Q: What does r2SCAN+rVV10 give for HfGeF8 [C2/c]?
A: The pressure coefficient of the highest zone-center phonon frequency is -2.92 cm⁻¹ per GPa, the Grüneisen parameter γ of the highest Γ-point mode is -0.07, the pressure-induced shift rate of the highest-frequency Raman peak is -2.92 cm⁻¹ per GPa, the min. mode Gruneisen parameter at Γ (wavenumbers over 50 cm⁻¹) is -1.09, the bulk modulus B under hydrostatic conditions is 19 GPa and the frequency of the highest optical mode at q = 0 neglecting LO–TO splitting is 783 1/cm.